First-principles data

| formula | symmetry | system | theory | remark | result |
|---|---|---|---|---|---|
| a-Si:H (10% H, H$_{12}$Si$_{108}$ cell) | - | one Xe atom, lowest-energy solute site in one amorphous cell, centred 2.34 Å from the nearest atom of the solute-free host, minimum solute–host separation r(Xe–H) = 2.60 Å | r2SCAN on r2SCAN+rVV10 geometries | not checked against measurements; a learned potential made the glass | incorporation energy relative to the isolated gas species (negative if bound) 0.80 eV |
| reaction [CH3][N]1[SiH]2[N]([CH3])[C]12[CH3]* → cyclo[C(CH3)N(CH3)SiHN(CH3)]* on Ni/Si-terminated NiSi(010) (axes b < a < c) | - | - | harmonic transition-state theory on RPBE//rev-vdW-DF2 | it probably has a faster way to split; an earlier saddle may be higher; further bonds break past the saddle | log10 of the reverse rate coefficient in s⁻¹ at 300 °C 13.1; reactive sticking coefficient at 300 °C (log10) 0.0 |
| substitutional N on the O site in amorphous In-Ga-O (In:Ga = 1:5) | - | on a threefold-coordinated O site with Ga (1.86, 1.89 Å) and In (2.08 Å) neighbors in the pristine host | HISS | a learned potential made the glass; not checked against measurements, and a related check on crystals missed; a single hole may be bound too weakly; one site in one model; includes a lasting rearrangement of the glass | effective electron correlation energy (U) 1.78 eV |
| B-precovered Mo(321) (16.2 B per nm²) with adsorbed MoO$_{2}$Br$_{2}$ | - | supercell area of 1.11 nm² | RPBE//rev-vdW-DF2 | the same calculation in rev-vdW-DF2 missed its lab check on clean surfaces; it may split as it lands; the search may have missed a lower arrangement of the layer | adsorption energy E$_{ads}$ (negative = bound) -1.92 eV |
| free-standing (101) slab of polar orthorhombic (Pca21) Hf$_{0.5}$Zr$_{0.5}$O$_{2}$ with 8 cation layers | - | polarization along c, alternating Hf and Zr planes, 1 O per 37 Å² cell on each surface replaced by 2 Cl each | one-shot HSE06 on r2SCAN+rVV10 orbitals and geometries | not checked against measurements | E(parent bulk) − E(monoclinic P21/c bulk) 66.1 meV per cation |
| α-Al2O3 | R-3c | Cd on Al's site, charge +1, spin 1, about C3 symmetry | r2SCAN on HSE06 geometries | such values missed their lab check; not corrected for spin contamination; values under 150 MHz may be the supercell's | spin-spin contribution to the zero-field splitting D 34 MHz; unsigned ZFS E value (electron spin dipolar term only) 0.00 MHz |
| gaseous Mn(NH2)(CO)2 | - | name: amidodicarbonylmanganese | ωB97M-V//ωB97X-D3(BJ) | not checked against measurements; a ground state's spin is unsure; spin-contaminated | EA_ad 1.12 eV |
| F-43m phase of AlAs with S-for-As substitution at 6.25% of the As positions (doping level 1.4×10²¹ cm⁻³) | - | neutral dopants in a periodic supercell, undoped r2SCAN lattice parameters, without SOC | LAK on r2SCAN geometries | the same calculation in HSE06 missed its lab check | rigid-band electron optical effective mass of the undoped host at equal carrier density 0.461 mₑ; unscreened plasma energy of the undoped host in the rigid-band approximation at the same electron concentration 2.02 eV |
| wurtzite GaN | - | Au at an interstitial site (Au$_{i}$), charge +2, spin 1/2, about Cs symmetry, nucleus: N with 2 Ga at 1.89 Å and 1 Au at 1.90 Å, with the most spin | HSE06 | - | principal component of A(¹⁴N) with the smallest absolute value -6.80 MHz; ¹⁴N principal hyperfine coupling constant (middle by magnitude) -7.42 MHz; principal ¹⁴N hyperfine coupling constant of largest magnitude 99.9 MHz; core-polarization contribution to the ¹⁴N isotropic hyperfine coupling constant -36.5 MHz |
| amorphous In-Zn oxide (In:Zn = 5:1) | - | In atom (neighbours O at 2.05, 2.07 and 2.18 Å; H at 1.86 and 1.88 Å; nearest metal In at 3.27 Å; 1.78 Å from the defect) at an O vacancy holding two H (charge 0; as two H on metals; the missing O was bonded to 3 In; nearest metals In at 1.8 Å, In at 2.2 Å, In at 2.3 Å, In at 3.1 Å and In at 3.3 Å) | r2SCAN | such values missed their lab check, which had only other elements; a learned potential made the glass; includes a lasting rearrangement of the glass | ¹¹⁵In quadrupole coupling C_Q (eQV_zz/h) 188 MHz; η (EFG) 0.17 |
| Al$_{3}$Sc | Pm-3m | Sc vacancy at the antiphase boundary on (111), with a 1/2[1-10] translation across the fault, measured from the value at its bulk site | r2SCAN (VASP) | not checked against measurements | relative energy of the site adjacent to 11 Al and 1 Sc atoms at a distance of 1.2 Å from the middle of the fault 0.003 eV; E$_{seg}$ (3.5 Å from the fault midplane, coordinated by 12 Al) 0.047 eV; E$_{seg}$ (5.9 Å from the fault midplane, coordinated by 12 Al) 0.094 eV; E$_{seg}$ (8.3 Å from the fault midplane, coordinated by 12 Al) -0.016 eV |
| CH$_{3}$OH* → CH$_{3}$O* + H* on Cp-precovered Ir(211) (1.6 Cp/nm²) | - | supercell area of 1.82 nm² | RPBE//rev-vdW-DF2 | any barrier to entering the layer is left out | TS energy vs. gas-phase reactant 0.42 eV |
| P-doped silica glass (PSG, atomic P/Si = 1/8, Si$_{32}$P$_{4}$O$_{74}$ supercell) | - | reaction P=O + H2 → P(H)-OH of one molecule with one P=O bond, at one 1.45 Å bond picked as typical, with the attacked P bonded to O at 1.45, O at 1.57, O at 1.58 and O at 1.58 Å, and the double bond's O to 1 P, with the molecule beside it, before it reacts | r2SCAN+rVV10 | the glass is a bond-switching model | Bader charge on the attacked P atom 3.74 e; q$_{Bader}$(double-bond O) -1.45 e; partial charge (Bader) on the attacking H of the molecule 0.03 e; Bader charge on the transferred H atom -0.03 e |
| 2H-AlN | - | Sc–Hf defect pair (Sc$_{Al}$–Hf$_{Al}$), charge 0, spin 1/2, about C1 symmetry, nucleus: Sc with 4 N at 2.05 to 2.11 Å, part of the defect and with the most spin | PBEsol on HSE06 geometries | - | net spin within the atom's Voronoi cell 0.288 electrons |
| fluorinated monoclinic-HfO$_{2}$(001) slab with 7.6 bridging F atoms/nm² | - | recoil ejection of HfF from the surface, single trajectory, E$_{recoil}$ = 14.26 eV, HfF with its bridging ligands kicked collectively along the outward normal, 4 Hf–O + 1 Hf–F + 1 F–Hf bonds to the surface, Hf depth 1.13 Å below the top atom, cell area 1.06 nm², 0 K, leaving fragment = kicked atoms + ligands still attached − any lost | r2SCAN molecular dynamics | may be off, as the trajectory didn't conserve energy well | normal kinetic energy of the departing fragment at 15.18 fs 11.84 eV; normal kinetic energy of the departing fragment at 31.57 fs 9.03 eV; normal kinetic energy of the departing fragment at 49.51 fs 6.86 eV; normal kinetic energy of the departing fragment at 69.26 fs 4.47 eV; normal kinetic energy of the departing fragment at 98.45 fs 1.97 eV; normal kinetic energy of the departing fragment at 137.65 fs 1.58 eV |
| TiN | Fm-3m | ordered alloy formed by replacing 1 out of every 8 Ti atoms with Ir, neutral Ti7IrN8 cell of symmetry Fm-3m, in tension along [100], other stresses relaxed | r2SCAN | - | smallest iridium–nitrogen separation at maximum stress between atoms that were neighbours at zero strain 2.08 Å; maximum Ir–N bond length at peak stress (bonds as defined in the unstrained crystal) 3.00 Å; smallest titanium–nitrogen separation at maximum stress between atoms that were neighbours at zero strain 2.02 Å; maximum Ti–N bond length at peak stress (bonds as defined in the unstrained crystal) 2.60 Å |